Simulation summary

[anisotropic Eliashberg theory in PBEsol] H5Ir2Mg3 in Cm: Tc obtained by solving the anisotropic Eliashberg equations = 0.2 K